According to r²SCAN, Sc6Ga2N (scandium gallium nitride) (space group No. 225) has a formation energy of -0.8 eV per atom.
At the r²SCAN level, MgNi3Ga2 (space group P63/mmc) shows a formation energy of -0.4 eV per atom.
At the r²SCAN level, TiFe6Al6 intermetallic (space group No. 71) shows a formation energy of -0.3 eV per atom.
According to HSE06, CdGaSbTe (space group No. 31) has a formation energy of -0.4 eV per atom.
According to r²SCAN, Li5TlCl8 (space group Cmmm) has a formation energy of -1.7 eV per atom.
According to r2SCAN+rVV10, Ge2Se5Sr2 (space group No. 14) has a formation energy of -1.3 eV per atom.
At the r²SCAN level, Dy3Cu2Ga3 intermetallic (space group No. 63) shows a formation energy of -0.6 eV per atom.
As measured, HgS (F-43m) has a formation enthalpy of -53.6 kJ/mol (metacinnabar, 298 K). At the r²SCAN level, β-mercury sulfide shows a formation energy of -0.2 eV per atom.